DFT results

At the PBE level, the Fe5Ni(010) surface in #65 (6.0 Å thick film) shows a work function Φ of 4.70 eV. According to AM05, a (0001)-cut slab of LiHg3 (around 7 angstroms thick, outermost mercury swapped out for zinc) has a work function Φ of 2.95 eV. According to PBE, a (10-10)-cut slab of InSc2N3 (approx. thickness: 11 Å, orientation: {211} (parent cubic basis), substitution: P for outermost N) has a work function Φ of 4.08 eV. At the PBE level, the HfTaC2(10-10) surface in #166 (3.7 Å thick film) shows a work function Φ of 3.26 eV. According to LDA, the marcasite FeTe2(010) surface (18.8 Å thick film) (remark: doubtful) has a work function Φ of 5.00 eV. At the PBEsol level, the (001) surface of OsSbS in P21/c (11.6 Å film) shows a work function Φ of 4.64 eV. At the RPBE level, the IrNiSi2(110) surface in #25 (4.5 Å thick film) shows a work function Φ of 4.80 eV. At the r2SCAN level, the WMoN2(100) surface in #44 (5.7 Å thick film) shows a work function Φ of 4.53 eV.